First-principles data

| crystal | space group | case | functional | result |
|---|---|---|---|---|
| trigonal zirconium osmium arsenide ZrOsAs | P31m | - | HSE12 | mean density of states in a window of roughly ±0.4 eV centred on EF 0.358 states/eV per atom |
| Ag2CdGeS4 | Pna21 | Sn substituting for Ge, 1 in 4 | DFT (r2SCAN) | substitution energy 0.0 eV |